Simulation summary

Within ωB97X-D3(BJ), the gas-phase addition of NH₃ to OsO₄ to form OsO₂(NH₂O)(OH) is found to have a Hirshfeld charge on the Os in the product of 0.74 e and a Hirshfeld charge on the N in the product of -0.16 e.
the reaction Ru(C6H6)(chd)* → Ru(C6H6)* + chd* on Ru(0001) precovered with 1.3 chd per nm² (1.59 nm² cell, chd: 1,3-cyclohexadiene) was studied in r2SCAN+rVV10//rev-vdW-DF2 (remark: the same calculation in rev-vdW-DF2 missed its lab check on clean surfaces' barriers; the search may have missed a lower arrangement of the layer; the clean surface's value is doubtful; only an estimate, as no saddle converged; it binds differently on the clean surface), where its energy of the transition state less that on the clean surface, both relative to the gas equals 2.76 eV.
Within PBEsol ΔSCF on r2SCAN+rVV10 geometries, an N atom (bonded to 2 C and Si) of intact adsorbed SiH(NMe2)3 on bare (0001) surface of α-Al₂O₃ (coverage 0.73 × 10¹⁴ cm⁻²) (remark: its lab check passed, but had no case like this) is found to have a core-level N 1s binding energy (from the vacuum level of the adsorbate-free surface, calibrated to one measured line) of 404.93 eV.
Within RPBE, a single Rh adatom at a B step (with a triangular microfacet), with Zn in every second site of its edge, of Rh(111) (remark: the same calculation in r2SCAN+rVV10 missed its lab check on barriers; the adatom is metastable, as it's lower once it enters or rearranges the surface; the added element's arrangement is assumed) is found to have a hopping barrier on the upper terrace of 0.179 eV, a hopping barrier along the step's foot of 0.538 eV, a barrier for descending the step by a hop, from its upper edge of 0.815 eV, a Ehrlich-Schwoebel barrier by a hop (descent saddle less terrace saddle) of 0.616 eV, a barrier for descending the step by exchange, from its upper edge of 0.286 eV and a Ehrlich-Schwoebel barrier by exchange (descent saddle less terrace saddle) of 0.088 eV.
NH₃/m-HfO₂(001) (clean surface) (non-dissociative adsorption, θ = 0.95 nm⁻²) was studied in RPA+rSE@PBEsol//r2SCAN+rVV10 (remark: not checked against measurements; the surface is metastable, as it has a lower form), where its adsorption energy (negative if bound) equals -1.64 eV.
a free-standing (112) slab of tetragonal (P42/nmc) ZrO₂ with 8 cation layers (indexing cell: 3.6 × 3.6 × 5.2 Å, surface substitution: 3 O by 2 N, substitutions per face: 1 per 37 Å² cell) was studied in r2SCAN+rVV10 (remark: not checked against measurements; it may have no barrier to the lower form; only metastable), where its mean bond length of O bound to 3 cations (at the face with the lower vacuum level) equals 2.16 Å and its mean Bader charge of O bound to 3 cations (at the face with the lower vacuum level) equals -1.34 e.
Within r2SCAN ΔSCF, the nitrogen–hydrogen complex (N_O–Hᵢ) in Si₂N₂O (Cmc2₁) (charge 0, atom: Si with 4 N at 1.71 to 1.73 Å, 1.7 Å from the defect) (remark: such values missed their lab check; the frozen core may make Si's shifts 10 to 20% too large) is found to have a core-level Si 2p binding-energy shift (relative to the perfect crystal) of -0.37 eV, an initial-state part of the Si 2p shift (relative to the perfect crystal) of -0.28 eV and a final-state (screening) part of the Si 2p shift (relative to the perfect crystal) of -0.09 eV.
Within LAK on r2SCAN geometries, an O atom (bonded to 3 Ga; 3.68 Å from the defect) at interstitial H (charge -1; as a hydroxyl; nearest metals Ga at 2.4 Å, Ga at 2.4 Å, Ga at 2.8 Å, Ga at 3.2 Å and Ga at 3.4 Å) in amorphous Ga2O3 (remark: such values missed their lab check; a learned potential made the glass; metals trap two of the electrons, and in HSE06 such forms are almost never as stable as charge +1; includes a lasting rearrangement of the glass) is found to have a quadrupole coupling C_Q of ¹⁷O of -3.23 MHz.